{"formula": "Al4GeO8", "sg": "C2/m", "xc": "HSE06@PBE", "theoretical electronic band gap [eV]": 5.54}